DFT results

AlZn3 (space group R-3m) was studied in r2SCAN (remark: doubtful: the k-mesh, or the interpolation on it, may be too coarse), where its lattice constant a equals 5.583 Å and its lattice constant c equals 6.610 Å.
FeCu4S4 (space group I-42m) (+2% uniaxial strain along [001]) was studied in r2SCAN, where its lattice constant a equals 5.295 Å, its lattice constant c equals 10.74 Å, its density equals 4.834 g/cm³, its mean distance to the nearest neighbour equals 2.295 Å, its shortest distance from S to its first shell of neighbours equals 2.289 Å and its longest distance from S to its first shell of neighbours equals 2.306 Å.